Calculated properties

We ran PBE+D3(BJ) on hexagonal ordered W0.5Mo0.5Se2 (space group P-6m2) (+4.5% (0001) biaxial strain) and found that its total energy per atom referenced to zero strain is 51.32 meV atom⁻¹ and its direction-averaged in-plane stress σip (positive for tension) is 8.691 GPa. When cubic O6 Pb1 Sr1 Ti2 (space group Fm-3m) (uniaxial strain ε = +1.5% along [111]) is calculated with PET-OMAD-S (machine-learned potential), the total energy per atom referenced to zero strain is 2.152 meV atom⁻¹ and the uniaxial tensile stress (negative in compression) is 3.800 GPa. We ran DFT (PBE) on tetragonal La1 Nb1 O4 (space group I41/a) ((001) biaxial strain, ε∥ = +1.5%, ε⊥ = 0) and found that its total energy per atom referenced to zero strain is 5.056 meV atom⁻¹ and its direction-averaged in-plane stress σip (positive for tension) is 3.954 GPa. When rhombohedral C2 Ti3 (space group R3m) (+2% (0001) biaxial strain) is calculated with GFN1-xTB (tight binding), the total energy per atom referenced to zero strain is 10.95 meV atom⁻¹ and the direction-averaged in-plane stress σip (positive for tension) is 6.642 GPa. We ran PET-OMat-S (machine-learned potential) on trigonal C1 Cr2 Mo2 N3 (space group P3m1) (+0.5% (10-10) biaxial strain) and found that its total energy per atom referenced to zero strain is 1.173 meV atom⁻¹ and its direction-averaged in-plane stress σip (positive for tension) is 3.674 GPa. When rhombohedral ordered Sn0.25Si0.25Ge0.5 (space group R3m) (-1% (10-10) biaxial strain) is calculated with PET-OMat-S (machine-learned potential), the total energy per atom referenced to zero strain is 2.024 meV atom⁻¹ and the direction-averaged in-plane stress σip (positive for tension) is -1.240 GPa. We ran GFN1-xTB (tight binding) on hexagonal Mo1 S1 Se1 (space group P-6m2) (-1.6% (0001) biaxial strain) (remark: doubtful: it relaxed to a cell whose proportions differ from the given one's by over 8%) and found that its total energy per atom referenced to zero strain is 5.275 meV atom⁻¹ and its direction-averaged in-plane stress σip (positive for tension) is -2.862 GPa. When orthorhombic O5 P1 W1 (space group Pnma) (+1% (001) biaxial strain) is calculated with DFT (PBEsol), the total energy per atom referenced to zero strain is 1.670 meV atom⁻¹ and the direction-averaged in-plane stress σip (positive for tension) is 2.090 GPa.